According to DFT-r2SCAN, an In atom (bonded to 5 O; 3.06 Å from the defect) at an O vacancy holding two H (charge +2; as one H on metal and a hydroxyl; the missing O was bonded to 3 In; nearest metals In at 2.0 Å, In at 2.1 Å, In at 2.3 Å, Zn at 3.1 Å and In at 3.2 Å) in InGaZnO4 in the amorphous state (remark: such values missed their lab check, which had only other elements; a learned potential made the glass) has a quadrupole coupling C_Q of ¹¹⁵In of 292 MHz and a field-gradient asymmetry η of 0.44.
According to DFT-r2SCAN, an In atom (bonded to 5 O; 2.52 Å from the defect) at interstitial H (charge -1; as a hydroxyl; nearest metals In at 2.5 Å, Zn at 2.6 Å, Ga at 2.6 Å, In at 2.6 Å and In at 3.0 Å) in a-In–Ga–Zn–O with cation ratio In:Ga:Zn = 2:1:1 (remark: such values missed their lab check, which had only other elements; a learned potential made the glass; it may ionize in a larger cell; metals trap two of the electrons, and in HSE06 such forms are almost never as stable as charge +1; includes a lasting rearrangement of the glass; the sign means little, as η is near 1) has a quadrupole coupling C_Q of ¹¹⁵In of 123 MHz and a field-gradient asymmetry η of 0.94.
At the DFT-r2SCAN level, an In atom (bonded to 4 O; to 5 O without the defect; 2.39 Å from the defect) at an O vacancy holding one H (charge +1; as H on metal; the missing O was bonded to 3 In; nearest metals In at 1.9 Å, In at 2.3 Å, In at 2.4 Å, In at 3.4 Å and In at 4.0 Å) in In2O3 in the amorphous state (remark: such values missed their lab check, which had only other elements; a learned potential made the glass) shows a quadrupole coupling C_Q of ¹¹⁵In of 247 MHz and a field-gradient asymmetry η of 0.43.
According to LAK on r2SCAN geometries, an In atom (neighbours O at 2.14, 2.15, 2.20, 2.25 and 2.26 Å; H at 1.78 Å; nearest metal Zn at 3.00 Å; 1.78 Å from the defect) at interstitial H (charge -1; as H on metal; nearest metals In at 1.8 Å, Ga at 2.2 Å, Zn at 2.3 Å, In at 3.1 Å and In at 3.3 Å) in a-In–Ga–Zn–O with cation ratio In:Ga:Zn = 3:1:2 (remark: such values missed their lab check, which had only other elements; a learned potential made the glass; usually not the lowest form at this charge) has a quadrupole coupling C_Q of ¹¹⁵In of -235 MHz and a field-gradient asymmetry η of 0.62.